First-principles data

Within MACE-MPA-0 (machine-learned potential), Co2MnGd2 [Immm, No. 71] (remark: not the ground state) is found to have a bulk elastic modulus of 75 GPa.